{"compound": "monoclinic Lu2Ge2O7", "space_group": "C2/m", "method": "DFT-r2SCAN", "formation energy from the elements [eV atom⁻¹]": -2.8}
{"compound": "trigonal ThGaScCsTe2", "space_group": "P3m1", "method": "DFT-r2SCAN", "remark": "the magnetic order is undecided", "total magnetic moment per atom [μ_B/atom]": 0.0}
{"compound": "tetragonal Ta8ZrS", "space_group": "P4/nmm", "method": "DFT-r2SCAN", "average surface energy of the equilibrium crystal shape [J m-2]": 0.36, "fraction of the Wulff shape covered by the predominant {hkl} family [%]": 89, "equilibrium crystal shape (ECS) flatness": 15.51, "elongation of the Wulff shape": 1, "Wadell sphericity of the Wulff polyhedron": 0.35}
{"compound": "rhombohedral TaErCa2O6", "space_group": "R3", "method": "DFT-HSE06", "remark": "4f levels left out", "computed smallest direct gap [eV]": 6.20}
{"compound": "hexagonal Co2Tb2I", "space_group": "P6_3/mmc", "method": "DFT-r2SCAN", "D_calc [g/cm³]": 7.99, "E_compound − E_competing phases [meV per atom]": -47, "DOS(EF) [per eV per atom]": 0.44}
{"compound": "orthorhombic Pt2YSr", "space_group": "Pmmn", "method": "DFT-r2SCAN", "D_calc [g/cm³]": 9.68, "E_compound − E_competing phases [meV per atom]": 17, "cohesive energy [eV atom⁻¹]": 5.43, "DOS(EF) [per eV per atom]": 0.43}
{"compound": "Sc2CoGa", "space_group": "Amm2", "method": "DFT-r2SCAN", "remark": "the magnetic order is undecided", "highest magnetic moment on any atom [Bohr magnetons]": 1.38, "volume magnetization μ0M [T]": 0.11, "magnitude of the spin polarization at the Fermi level [%]": 23, "E(lowest non-FM order) − E(FM) [meV per magnetic atom]": 2}
{"compound": "cubic NbTi3N4(100) slab", "space_group": "Pm-3m", "method": "DFT-r2SCAN", "remark": "on the TiN side of (100), O next to Ti, H to N and Ti", "dissociation barrier of adsorbed H2O (r2SCAN) [eV]": 0.28, "DFT-r2SCAN transition-state energy for bond cleavage in H2O [eV]": -0.38}
{"compound": "MgZrAs2", "space_group": "I41/amd", "method": "DFT-r2SCAN", "shear modulus G [GPa]": 50, "elastic modulus [GPa]": 127}
{"compound": "KNbO3", "space_group": "R-3", "method": "DFT-r2SCAN", "D_calc [g/cm³]": 3.93, "cohesive energy [eV atom⁻¹]": 5.91, "lab value": "KNbO3 (orthorhombic, Amm2): density 4.617 g/cm³"}
{"compound": "monoclinic NbLaO4(010) slab", "space_group": "C2/c", "method": "r²SCAN+rVV10", "E_surf [J m-2]": 0.8}
{"compound": "orthorhombic Mg3B2N4(113) slab", "space_group": "Ccce", "method": "DFT-r2SCAN", "valence band maximum below the vacuum level [eV]": 4.7}
{"compound": "monoclinic IrLaSrH6Te", "space_group": "P2/m", "method": "DFT-r2SCAN", "formation energy from the elements [eV atom⁻¹]": -0.9}
{"compound": "orthorhombic Au3CuPa2", "space_group": "Fmmm", "method": "DFT-r2SCAN", "remark": "the magnetic order is undecided", "highest magnetic moment on any atom [Bohr magnetons]": 0.86, "volume magnetization μ0M [T]": 0.00, "magnitude of the spin polarization at the Fermi level [%]": 5, "E(lowest non-FM order) − E(FM) [meV per magnetic atom]": -6}
{"compound": "Cr5B6", "space_group": "Cmmm", "method": "DFT-r2SCAN", "highest magnetic moment on any atom [Bohr magnetons]": 1.48, "volume magnetization μ0M [T]": 0.00, "magnitude of the spin polarization at the Fermi level [%]": 0.00, "E(lowest non-FM order) − E(FM) [meV per magnetic atom]": -16}
{"compound": "trigonal AlGa2Y", "space_group": "P-3m1", "method": "DFT-r2SCAN", "shear modulus G [GPa]": 47, "elastic modulus [GPa]": 116}